| crystal | case | theory | remark | result |
|---|---|---|---|---|
| reaction [Bi(H3SiO4)(H2O)7]²⁺ + H3SiO4⁻ ⇌ [Bi(H3SiO4)2(H2O)3]⁺ + 4 H2O in aqueous solution | ligand, in any protonation state: silicate | ωB97M-V/SMD//B3LYP-D4 with no outer waters | this method missed its lab check; the method's mean absolute error on like measurements is 9.3 log units | log10 of the binding constant at 25 °C 18.4; standard Gibbs energy of reaction at 25 °C -104.8 kJ/mol |
| [Pb(C2H4NO2)(H2O)3]⁺(aq) + C2H4NO2⁻(aq) ⇌ [Pb(C2H4NO2)2](aq) + 3 H2O | ligand, in any protonation state: glycinate | ωB97M-V/SMD//B3LYP-D4 with 12 explicit outer waters plus a DLPNO-CCSD(T) correction found without them | the same calculation in ωB97M-V/SMD missed its lab check; the method's mean absolute error on like measurements is 2.3 log units | log10 of the binding constant at 25 °C 3.8 |
| aqueous equilibrium [Pt(SO4)(H2O)3] + SO4²⁻ ⇌ [Pt(SO4)2(H2O)2]²⁻ + H2O | ligand, in any protonation state: sulfate | LC-ωPBE-D3(BJ)/SMD//B3LYP-D4 with no outer waters | the same calculation in ωB97M-V/SMD missed its lab check; the method's mean absolute error on like measurements is 10.4 log units | log10 of the binding constant at 25 °C 10.5 |
| [Cd(C2H4NO2)(H2O)4]⁺(aq) + C2H4NO2⁻(aq) ⇌ [Cd(C2H4NO2)2(H2O)2](aq) + 2 H2O | ligand, in any protonation state: glycinate | ωB97M-V/SMD//B3LYP-D4 with 12 explicit outer waters | this method missed its lab check; the method's mean absolute error on like measurements is 2.5 log units | log10 of the binding constant at 25 °C 2.4; standard Gibbs energy of reaction at 25 °C -13.7 kJ/mol |
| reaction [Co(H2O)6]²⁺ + C6H15NO3 ⇌ [Co(C6H15NO3)(H2O)2]²⁺ + 4 H2O in aqueous solution | ligand, in any protonation state: triethanolamine | r2SCAN-D4/SMD//B3LYP-D4 with no outer waters | the same calculation in ωB97M-V/SMD missed its lab check; the method's mean absolute error on like measurements is 10.1 log units | log10 of the binding constant at 25 °C 9.1 |
| ligand substitution reaction [Rh(H2O)6]³⁺ + C3H4N2 → [Rh(C3H4N2)(H2O)5]³⁺ + H2O in water | ligand, in any protonation state: pyrazole | PBE0-D3(BJ)/SMD//B3LYP-D4 with 12 explicit outer waters | the same calculation in ωB97M-V/SMD missed its lab check; the method's mean absolute error on like measurements is 3.3 log units | log10 of the binding constant at 25 °C 11.3 |
| aqueous equilibrium [Mo(H2O)6]³⁺ + C2H4O7P2⁴⁻ ⇌ [Mo(C2H5O7P2)(OH)(H2O)3]⁻ + 2 H2O | ligand, in any protonation state: 1-hydroxyethane-1,1-diphosphonate | r2SCAN-D4/SMD//B3LYP-D4 with no outer waters | the same calculation in ωB97M-V/SMD missed its lab check; the method's mean absolute error on like measurements is 10.1 log units | log10 of the binding constant at 25 °C 50.9 |
| the aqueous equilibrium [Ru(C2H4NO2)(H2O)4]⁺ + C2H4NO2⁻ ⇌ [Ru(C2H4NO2)2(H2O)2] + 2 H2O | ligand, in any protonation state: glycinate | r2SCAN-D4/SMD//B3LYP-D4 with no outer waters | the same calculation in ωB97M-V/SMD missed its lab check; the method's mean absolute error on like measurements is 10.1 log units | log10 of the binding constant at 25 °C 17.6 |